Calculated properties

Within r2SCAN+U, Ca6 Fe5 Ge5 O24 (I4_1/a) is found to have a K_0 of 138 GPa. α-AgSO4 (C2/c) was studied in r2SCAN+rVV10, where its K_0 equals 45 GPa. Mn1 Se1 (P6_3mc) was studied in r2SCAN+rVV10, where its K_0 equals 54 GPa. TiNb4S4 (C2/m) was studied in DFT (r2SCAN), where its K_0 equals 131 GPa. C6 Co21 Nb2 (Fm-3m) was studied in DFT-PBEsol, where its K_0 equals 304 GPa. Within r2SCAN+rVV10, H9 N5 O17 (P1) is found to have a K_0 of 13 GPa. Ba5 Ca8 Si8 Sr3 (Pm) was studied in r2SCAN+rVV10, where its K_0 equals 36 GPa. Ag1 Mo2 O7 (P-1) was studied in r2SCAN+U, where its K_0 equals 44 GPa. Within r2SCAN+rVV10, Rh4 Sb1 Sc3 Te3 Ti1 (P-43m) is found to have a K_0 of 132 GPa. Within DFT (r2SCAN), Ge2 Ni1 (Cmce) is found to have a K_0 of 124 GPa. Within DFT (r2SCAN), Sc2CoIn (Fm-3m) is found to have a K_0 of 85 GPa. cubic antiperovskite Ca3SiO was studied in DFT-PBEsol, where its K_0 equals 66 GPa.